Ba2STe (P4/mmm, no. 123) by PET-OMAD-S+D3(BJ) (machine-learned potential) -> lowest optical phonon at the zone centre (negative if imaginary) 40.23 cm⁻¹
MoNi5 (P-62m, no. 189) by PET-OMat-S (machine-learned potential) -> lowest optical phonon at the zone centre (negative if imaginary) 148.7 cm⁻¹
L21 AlCo2Ta, -2.25% biaxial strain in the (001) plane by optB88-vdW -> lowest optical phonon at the zone centre (negative if imaginary) 181.0 cm⁻¹
Al2In3P2Sb3 (R3m, no. 160), -1.5% uniaxial strain along [1-100] by PBEsol -> lowest optical phonon at the zone centre (negative if imaginary) 24.88 cm⁻¹
F6NO2Ru (Cmmm, no. 65), at 6 GPa by rVV10 (remark: doubtful: it relaxed to a cell whose proportions differ from the given one's by over 8%) -> lowest optical phonon at the zone centre (negative if imaginary) -52.24 cm⁻¹
BiO10TaV2 (Amm2, no. 38) by r2SCAN -> lowest optical phonon at the zone centre (negative if imaginary) -52.31 cm⁻¹, mean electronic relative permittivity 5.325, long-wavelength refractive index (mean over directions) 2.308
Ir4NiSi2 (R-3m, no. 166), +3% biaxial strain in the (0001) plane by PET-OMAD-S (machine-learned potential) -> lowest optical phonon at the zone centre (negative if imaginary) 89.77 cm⁻¹
Na2PdH6 (Fm-3m), +3% uniaxial strain along [001] by PBEsol -> lowest optical phonon at the zone centre (negative if imaginary) 134.5 cm⁻¹, mean electronic relative permittivity 3.601, long-wavelength refractive index (mean over directions) 1.898, birefringence (extraordinary less ordinary index) -0.005
AuLaSb (P6_3mc, no. 186) by MACE-MPA-0 (machine-learned potential) -> lowest optical phonon at the zone centre (negative if imaginary) 41.08 cm⁻¹
Co2Pt (Cmcm, no. 63) by EAM (force field) -> lowest optical phonon at the zone centre (negative if imaginary) 102.3 cm⁻¹
Al5P3Sb2 (R3m, no. 160), -1.5% biaxial strain in the (10-10) plane by r2SCAN -> lowest optical phonon at the zone centre (negative if imaginary) 42.05 cm⁻¹
AlTe2Y (Pm, no. 6) by PET-MAD-S 1.6 (machine-learned potential) -> lowest optical phonon at the zone centre (negative if imaginary) 21.51 cm⁻¹
beryllium arsenide (P6_3/mmc, no. 194) by LDA -> lowest optical phonon at the zone centre (negative if imaginary) -279.6 cm⁻¹, mean electronic relative permittivity 11.16, long-wavelength refractive index (mean over directions) 3.341, birefringence (extraordinary less ordinary index) 0.375
Mo3Nb2Ta (Cmm2, no. 35) by PET-OMAD-S (machine-learned potential) -> lowest optical phonon at the zone centre (negative if imaginary) 56.48 cm⁻¹
Ir2Li3Pd (Cmmm, no. 65), on the lattice of Ir2PdZn3 by HSE06 -> lowest optical phonon at the zone centre (negative if imaginary) 26.43 cm⁻¹
Ca2Ni2Zn (Immm, no. 71), +1.6% biaxial strain in the (100) plane, other dimensions held by SevenNet-l3i5 (machine-learned potential) -> lowest optical phonon at the zone centre (negative if imaginary) 89.84 cm⁻¹
Cd3S2Se4Zn3 (P3m1, no. 156), +1.6% uniaxial strain along [1-100] by HSE06 -> lowest optical phonon at the zone centre (negative if imaginary) 25.86 cm⁻¹
AuBr3Rb4 (Cmmm, no. 65), on the lattice of Cs4AuBr3 by vdW-DF-cx -> lowest optical phonon at the zone centre (negative if imaginary) 29.12 cm⁻¹
CHf2Ti2 (P-3m1, no. 164), on the lattice of Hf2Ti2O by PBEsol -> lowest optical phonon at the zone centre (negative if imaginary) 79.71 cm⁻¹
AlCu (Pm-3m, no. 221), +2.4% biaxial strain in the (001) plane by HSE06 -> lowest optical phonon at the zone centre (negative if imaginary) 237.6 cm⁻¹
GaAl4N2P3 (I-4m2), +1.6% biaxial strain in the (001) plane by r2SCAN -> lowest optical phonon at the zone centre (negative if imaginary) 100.3 cm⁻¹
InNi2 (Fd-3m, no. 227), on the lattice of Cu2In by HISS (remark: doubtful: the run may have ended in a false, metastable or unconverged electronic or spin state) -> lowest optical phonon at the zone centre (negative if imaginary) -89.84 cm⁻¹
Ga3VZr2 (R-3m, no. 166) by PBEsol -> lowest optical phonon at the zone centre (negative if imaginary) 97.74 cm⁻¹
In3GaP2Sb2 (C2), +1% biaxial strain in the (100) plane by PBEsol -> lowest optical phonon at the zone centre (negative if imaginary) 49.60 cm⁻¹